| crystal | space group | method | permittivity at 633 nm (ε1) | permittivity at 633 nm (ε2) |
|---|---|---|---|---|
| C1 Sb1 Zr3 | Cmcm | r2SCAN meta-GGA | 1.4 | 16 |
| Ir6 Mn1 Ni1 | P4/mmm | r2SCAN meta-GGA | -12 | 43 |
| Ge2 Rh1 Ti3 | Immm | r2SCAN meta-GGA | -1.2 | 23 |
| Ni4CBi2 | I4/mmm | r2SCAN meta-GGA | 0.84 | 26 |
| MgPdIn | I4mm | r2SCAN meta-GGA | -6.1 | 18 |
| Co1 Cu3 S4 | I-42m | r2SCAN meta-GGA | -3.4 | 8.8 |
| Ba3Ca4Au4 | Immm | r2SCAN meta-GGA | -9.5 | 9.0 |
| Ge3 La2 Rh4 | Cmce | r2SCAN meta-GGA | 5.6 | 20 |
| Ni4 Pd1 Pt1 | Pmmm | r2SCAN meta-GGA | -16 | 22 |
| TiV2Al4 | I4/mmm | r2SCAN meta-GGA | 1.3 | 20 |
| Al8 Cu3 Zn2 | Cmmm | r2SCAN meta-GGA | 6.6 | 44 |
| YMg2Cu4 | I4/mmm | r2SCAN meta-GGA | -12 | 11 |